Simulation summary

Q: What does PET-MAD-S 1.6 (machine-learned potential) give for In5GaP4Bi2 [P3m1]?
A: The lowest optical phonon at the zone centre (negative if imaginary) is 21.91 cm⁻¹.

Q: What does PET-MAD-S 1.6 (machine-learned potential) give for Sc3HfZr2Ni6 [C2/m, no. 12] (biaxially strained by +2% in the (001) plane)?
A: The lowest optical phonon at the zone centre (negative if imaginary) is -39.39 cm⁻¹.